formula & space group & case & theory & remark & result \\
\hline
ordered Hf0.5Zr0.5Au4 & P4/m, no. 83 & - & HSE06 hybrid DFT & doubtful & density of states within about 0.2 eV of the Fermi level 0.232 states/eV per atom \\
LaRhGa5 & P4/mmm, no. 123 & - & DFT (PBEsol) & - & density of states within about 0.2 eV of the Fermi level 0.317 states/eV per atom; shear modulus (Hill average) 52.22 GPa; Young's modulus (Hill average) 131.2 GPa; elastic constant C11 164.7 GPa; elastic constant C12 42.22 GPa; elastic constant C13 58.03 GPa \\
LaAuCu2 & R3m, no. 160 & - & AM05 & - & density of states within about 0.2 eV of the Fermi level 0.630 states/eV per atom; mean Fermi velocity 4.375 10⁵ m/s \\
V3Cr & Fm-3m & on the lattice of V3Mo & r2SCAN+SOC & doubtful: the run may have ended in a false, metastable or unconverged electronic or spin state & density of states within about 0.2 eV of the Fermi level 1.230 states/eV per atom; largest spin moment on one atom 1.104 μB; largest orbital moment on one atom, in size 0.020 μB \\
Sr2K2NiO2S2 & I4/mmm, no. 139 & in the unit cell of Sr2K2NiO2Se2 & DFT (PBEsol) & - & density of states within about 0.2 eV of the Fermi level 0.414 states/eV per atom; spin polarisation near the Fermi level -76.58 %; largest spin moment on one atom 1.004 μB \\
CdGeN2 & I-4m2 & - & rev-vdW-DF2 & - & density of states within about 0.2 eV of the Fermi level 0.127 states/eV per atom \\
YNiCuZn & R3m, no. 160 & - & MS2 & - & density of states within about 0.2 eV of the Fermi level 0.565 states/eV per atom; mean Fermi velocity 5.238 10⁵ m/s \\
InNi2Sn & P4/mmm, no. 123 & in the unit cell of PdNi2Sn & r2SCAN meta-GGA & - & density of states within about 0.2 eV of the Fermi level 0.396 states/eV per atom; mean Fermi velocity 6.636 10⁵ m/s; largest spin moment on one atom 0.000 μB; Drude plasma energy (mean over directions) 6.443 eV; Drude plasma energy (in the basal plane) 6.178 eV; Drude plasma energy (along c) 6.944 eV \\